First-principles data

amorphous mixed oxide of indium, gallium and zinc in the atomic proportions 1:2:1, O atom (bonded to 2 Ga and 1 Zn at 1.83 to 1.90 Å), defect-free, quenched sample 7 by r2SCAN meta-GGA (remark: such values missed their lab check; a learned potential made the glass) => C_Q (e²qQ/h) of ¹⁷O 5.83 MHz, quadrupolar asymmetry parameter η_Q 0.45
a-InZnO (In:Zn = 2:1), O atom (bonded to 3 In; 3.03 Å from the defect) at an O vacancy (charge +2; the missing O was bonded to 2 In and 1 Zn; nearest metals In at 2.1 Å, Zn at 2.4 Å, In at 3.0 Å, Zn at 3.0 Å and In at 3.2 Å) by HSE06 on r2SCAN geometries (remark: such values missed their lab check; a learned potential made the glass; includes a lasting rearrangement of the glass) => C_Q (e²qQ/h) of ¹⁷O 4.82 MHz
amorphous mixed oxide of indium, gallium and zinc in the atomic proportions 1:4:1, O atom (bonded to 3 Ga and 1 Zn at 1.90 to 2.10 Å), defect-free, quenched sample 8 by HSE06 on r2SCAN geometries (remark: such values missed their lab check; a learned potential made the glass; the sign means little, as η is near 1) => C_Q (e²qQ/h) of ¹⁷O -3.24 MHz
amorphous mixed oxide of indium, gallium and zinc in the atomic proportions 2:3:1, O atom (bonded to 2 In and 2 Zn at 1.95 to 2.21 Å), defect-free, quenched sample 3 by HSE06 on r2SCAN geometries (remark: such values missed their lab check; a learned potential made the glass; the sign means little, as η is near 1) => C_Q (e²qQ/h) of ¹⁷O 2.01 MHz
amorphous mixed oxide of indium, gallium and zinc in the atomic proportions 5:1:6, O atom (bonded to 1 In, 1 Ga and 2 Zn at 1.86 to 2.18 Å), defect-free, quenched sample 5 by HSE06 on r2SCAN geometries (remark: such values missed their lab check; a learned potential made the glass) => C_Q (e²qQ/h) of ¹⁷O 3.32 MHz
a-GaZnO (Ga:Zn = 2:1), O atom (bonded to 2 Ga and 1 Zn; 3.57 Å from the defect) at an O vacancy holding two H (charge 0; as two H on metals; the missing O was bonded to 2 Ga and 2 Zn; nearest metals Zn at 1.7 Å, Ga at 2.0 Å, Ga at 2.2 Å, Zn at 2.4 Å and Zn at 3.5 Å) by r2SCAN meta-GGA (remark: such values missed their lab check; a learned potential made the glass) => C_Q (e²qQ/h) of ¹⁷O 5.08 MHz, quadrupolar asymmetry parameter η_Q 0.21
amorphous mixed oxide of indium, gallium and zinc in the atomic proportions 3:1:1, O atom (bonded to 4 In; 3.52 Å from the defect) at interstitial H (charge -1; as H on metal; nearest metals Zn at 1.9 Å, In at 1.9 Å, In at 2.1 Å, In at 3.1 Å and In at 3.2 Å) by r2SCAN meta-GGA (remark: such values missed their lab check; a learned potential made the glass; usually not the lowest form at this charge; includes a lasting rearrangement of the glass) => C_Q (e²qQ/h) of ¹⁷O 2.36 MHz, quadrupolar asymmetry parameter η_Q 0.10
amorphous mixed oxide of indium, gallium and zinc in the atomic proportions 2:1:2, O atom (bonded to 3 In and 1 Zn; 3.60 Å from the defect) at two interstitial H from a split H2 (charge 0; as one H on metal and a hydroxyl; the metals nearest to either H are Zn at 1.6 Å, In at 2.7 Å, In at 2.8 Å, Zn at 2.8 Å and In at 3.1 Å) by r2SCAN meta-GGA (remark: such values missed their lab check; a learned potential made the glass) => C_Q (e²qQ/h) of ¹⁷O 3.11 MHz, quadrupolar asymmetry parameter η_Q 0.28
amorphous In-Ga oxide (In:Ga = 1:5), O atom (neighbours Ga at 1.82 Å (which has 4 O), Ga at 1.83 Å (4 O), Ga at 2.08 Å (3 O); 3.13 Å from the defect) at an O vacancy holding one H (charge -1; as H on metal; the missing O was bonded to 4 Ga; nearest metals Ga at 1.4 Å, Ga at 1.8 Å, Ga at 2.3 Å, Ga at 2.5 Å and Ga at 3.3 Å) by LAK on r2SCAN geometries (remark: such values missed their lab check; a learned potential made the glass; it may ionize in a larger cell; metals trap two of the electrons, and in HSE06 such forms are almost never as stable as charge +1; the sign means little, as η is near 1) => C_Q (e²qQ/h) of ¹⁷O 4.91 MHz, quadrupolar asymmetry parameter η_Q 0.90
a-GaZnO (Ga:Zn = 1:2), O atom (bonded to 1 Ga and 2 Zn at 1.81 to 1.96 Å), defect-free, quenched sample 3 by HSE06 on r2SCAN geometries (remark: such values missed their lab check; a learned potential made the glass) => C_Q (e²qQ/h) of ¹⁷O 4.54 MHz
amorphous Ga-Zn oxide (Ga:Zn = 1:1), O atom (bonded to 2 Ga and 1 Zn; 2.63 Å from the defect) at an O vacancy holding two H (charge 0; as two H on metals; the missing O was bonded to 2 Ga and 1 Zn; nearest metals Ga at 1.8 Å, Zn at 2.0 Å, Zn at 3.0 Å, Zn at 3.1 Å and Ga at 3.2 Å) by HSE06 on r2SCAN geometries (remark: such values missed their lab check; a learned potential made the glass; includes a lasting rearrangement of the glass) => C_Q (e²qQ/h) of ¹⁷O 5.69 MHz
a-InGaO (In:Ga = 3:1), O atom (bonded to 2 In and 1 Ga at 1.82 to 2.30 Å), defect-free, quenched sample 8 by HSE06 on r2SCAN geometries (remark: such values missed their lab check; a learned potential made the glass) => C_Q (e²qQ/h) of ¹⁷O 4.93 MHz
amorphous mixed oxide of indium, gallium and zinc in the atomic proportions 3:2:1, O atom (bonded to 1 Ga and 3 Zn; 3.85 Å from the defect) at interstitial H (charge +1; as a hydroxyl; nearest metals Ga at 2.2 Å, Ga at 2.4 Å, Zn at 2.5 Å, In at 3.0 Å and In at 3.0 Å) by r2SCAN meta-GGA (remark: such values missed their lab check; a learned potential made the glass) => C_Q (e²qQ/h) of ¹⁷O -2.22 MHz, quadrupolar asymmetry parameter η_Q 0.65
Ga2O3 in the amorphous state, O atom (bonded to 3 Ga; 3.05 Å from the defect) at an O vacancy with one H 2.6 Å away (charge -1; as H on metal; the missing O was bonded to 4 Ga; the metals nearest to the vacant site are Ga at 1.5 Å, Ga at 1.8 Å, Ga at 2.3 Å, Ga at 2.3 Å and Ga at 3.3 Å) by LAK on r2SCAN geometries (remark: such values missed their lab check; a learned potential made the glass; metals trap two of the electrons) => C_Q (e²qQ/h) of ¹⁷O 4.58 MHz
a-InZnO (In:Zn = 1:2), O atom (bonded to 1 In and 3 Zn; 2.73 Å from the defect) at an O vacancy (charge 0; the missing O was bonded to 1 In and 3 Zn; nearest metals Zn at 1.6 Å, In at 1.6 Å, Zn at 2.2 Å, Zn at 2.8 Å and In at 3.3 Å) by LAK on r2SCAN geometries (remark: such values missed their lab check; a learned potential made the glass; it may ionize in a larger cell) => C_Q (e²qQ/h) of ¹⁷O -3.35 MHz
a-GaZnO (Ga:Zn = 5:1), O atom (bonded to 2 Ga; to 3 Ga without the defect; 2.70 Å from the defect) at an O vacancy (charge 0; the missing O was bonded to 3 Ga; nearest metals Ga at 1.5 Å, Ga at 1.8 Å, Ga at 2.4 Å, Zn at 3.2 Å and Ga at 3.5 Å) by HSE06 on r2SCAN geometries (remark: such values missed their lab check; a learned potential made the glass) => C_Q (e²qQ/h) of ¹⁷O 5.95 MHz
a-InGaO (In:Ga = 1:1), O atom (bonded to 3 In and 1 Ga; 2.48 Å from the defect) at interstitial H (charge -1; as H on metal; nearest metals Ga at 1.5 Å, In at 2.0 Å, In at 2.8 Å, Ga at 3.1 Å and In at 3.5 Å) by HSE06 on r2SCAN geometries (remark: such values missed their lab check; a learned potential made the glass; usually not the lowest form at this charge) => C_Q (e²qQ/h) of ¹⁷O -2.60 MHz
amorphous In-Ga-Zn oxide (In:Ga:Zn = 2:1:3), O atom (bonded to 1 In and 2 Ga at 1.82 to 2.10 Å), defect-free, quenched sample 5 by r2SCAN meta-GGA (remark: such values missed their lab check; a learned potential made the glass) => C_Q (e²qQ/h) of ¹⁷O 3.79 MHz, quadrupolar asymmetry parameter η_Q 0.20
amorphous Ga-Zn oxide (Ga:Zn = 1:5), O atom (bonded to 1 Ga and 3 Zn; 2.66 Å from the defect) at an O vacancy holding one H (charge -1; as H on metal; the missing O was bonded to 1 Ga and 3 Zn; nearest metals Ga at 1.6 Å, Zn at 1.7 Å, Zn at 2.1 Å, Zn at 2.2 Å and Zn at 3.0 Å) by r2SCAN meta-GGA (remark: such values missed their lab check; a learned potential made the glass; it may ionize in a larger cell; metals trap two of the electrons, and in HSE06 such forms are almost never as stable as charge +1; the sign means little, as η is near 1) => C_Q (e²qQ/h) of ¹⁷O 2.94 MHz, quadrupolar asymmetry parameter η_Q 0.92
a-InZnO (In:Zn = 1:3), O atom (bonded to 4 Zn; 3.25 Å from the defect) at interstitial H (charge -1; as a hydroxyl; nearest metals Zn at 2.4 Å, Zn at 2.7 Å, Zn at 2.7 Å, In at 2.8 Å and In at 2.9 Å) by HSE06 on r2SCAN geometries (remark: such values missed their lab check; a learned potential made the glass; it may ionize in a larger cell; metals trap two of the electrons, and in HSE06 such forms are almost never as stable as charge +1; includes a lasting rearrangement of the glass) => C_Q (e²qQ/h) of ¹⁷O -1.59 MHz
amorphous In-Ga oxide (In:Ga = 1:2), O atom (bonded to 1 In and 2 Ga; 2.98 Å from the defect) at an O vacancy (charge 0; the missing O was bonded to 2 In and 1 Ga; nearest metals In at 1.6 Å, Ga at 1.8 Å, In at 2.7 Å, Ga at 3.0 Å and Ga at 3.3 Å) by r2SCAN meta-GGA (remark: such values missed their lab check; a learned potential made the glass) => C_Q (e²qQ/h) of ¹⁷O 5.47 MHz, quadrupolar asymmetry parameter η_Q 0.28
amorphous In-Ga oxide (In:Ga = 2:1), O atom (bonded to 1 In and 2 Ga at 1.89 to 2.14 Å), defect-free, quenched sample 5 by r2SCAN meta-GGA (remark: such values missed their lab check; a learned potential made the glass) => C_Q (e²qQ/h) of ¹⁷O 4.73 MHz, quadrupolar asymmetry parameter η_Q 0.60
a-InZnO (In:Zn = 1:5), O atom (bonded to 4 Zn; 3.81 Å from the defect) at an O vacancy holding two H (charge 0; as two H on metals; the missing O was bonded to 2 In and 2 Zn; nearest metals Zn at 1.9 Å, In at 2.2 Å, In at 2.5 Å, Zn at 2.7 Å and Zn at 3.6 Å) by LAK on r2SCAN geometries (remark: such values missed their lab check; a learned potential made the glass) => C_Q (e²qQ/h) of ¹⁷O 2.51 MHz
a-InZnO (In:Zn = 1:1), O atom (bonded to 2 In and 2 Zn; 2.83 Å from the defect) at an O vacancy with one H 4.2 Å away (charge +1; as H on metal; the missing O was bonded to 3 In and 1 Zn; the metals nearest to the vacant site are In at 2.0 Å, In at 2.3 Å, In at 2.5 Å, Zn at 2.6 Å and Zn at 2.6 Å) by r2SCAN meta-GGA (remark: such values missed their lab check; a learned potential made the glass) => C_Q (e²qQ/h) of ¹⁷O -2.36 MHz, quadrupolar asymmetry parameter η_Q 0.61